According to DFT (PBEsol), BaSrBiF2 (No. 107) has a calculated energy gap of 0.00 eV.

According to HSE06+D3, a two-dimensional crystal of ordered ZrSe1.5Te0.5 (No. 8) (N = 2 layers) has a calculated energy gap of 0.46 eV.

At the DFT (r2SCAN) level, a RhTaO4(001) slab (No. 13) (10.2 Å slab) shows a calculated energy gap of 0.56 eV.

At the hybrid DFT (HSE06) level, Fe4CoAl (No. 123) shows a calculated energy gap of 0.00 eV.

At the DFT (r2SCAN) level, SrLa2 (No. 164) shows a calculated energy gap of 0.00 eV.

At the rev-vdW-DF2 level, a Mg2RuIn(0001) slab (No. 194) (4.2 Å slab) shows a calculated energy gap of 0.00 eV.

At the DFT (r2SCAN) level, Cu2CdSiTe3S (No. 7) shows a calculated energy gap of 0.74 eV.

At the hybrid DFT (HSE06) level, the (100) surface of Ba2CuGe2O7 (P-421m) (8.5 Å film) shows a calculated energy gap of 2.37 eV.

According to hybrid DFT (HSE06), a HfPdCuIn(110) slab (No. 216) (11.3 Å slab) has a calculated energy gap of 0.00 eV.

According to evGW0@r2SCAN, TeAsI (No. 11) has a calculated energy gap of 1.47 eV.

At the HSE12s level, ScAgSe2 (No. 19) shows a calculated energy gap of 1.84 eV.

At the HISS level, a ScPd4Au3(100) slab (No. 139) (10.2 Å slab) shows a calculated energy gap of 0.00 eV.

At the hybrid DFT (HSE06) level, ZrV6Fe2 (C2/m) shows a calculated energy gap of 0.00 eV.

According to N12-SX, an ordered Sr0.8Ca0.2O(001) slab (No. 87) (10.1 Å slab) has a calculated energy gap of 3.29 eV.

According to HSEsol, a ZrMo4(100) slab (No. 87) (7.2 Å slab) has a calculated energy gap of 0.00 eV.

At the DFT (r2SCAN) level, a Ta3Mo3C4(110) slab (No. 99) (8.8 Å slab) shows a calculated energy gap of 0.00 eV.

At the DFT (PBEsol) level, Cu2ZnSnS4 (C2) (remark: doubtful: the gap is so narrow that the bands may be crossed or inverted) shows a calculated energy gap of 0.14 eV.

At the hybrid DFT (HSE06) level, a NbRu3Co2Al4(110) slab (No. 99) (6.4 Å slab) shows a calculated energy gap of 0.00 eV.

At the PBE0 level, Ta2NbSbO10 (No. 6) shows a calculated energy gap of 4.16 eV.

At the HISS level, 1T-phase tungsten diselenide shows a calculated energy gap of 0.00 eV. When WSe2 (2H, P63/mmc) is measured, the band gap is 1.2 eV (bulk, indirect).

According to DFT-LDA, In5AlP4Sb2 (No. 6) has a calculated energy gap of 0.00 eV.

According to hybrid DFT (HSE06), Sb2Si2O7 (No. 12) has a calculated energy gap of 3.30 eV.

At the HISS level, CdAlBiTe (No. 8) shows a calculated energy gap of 0.96 eV.

According to HISS, a Ti3TaNb(110) slab (No. 12) (9.6 Å slab) has a calculated energy gap of 0.00 eV.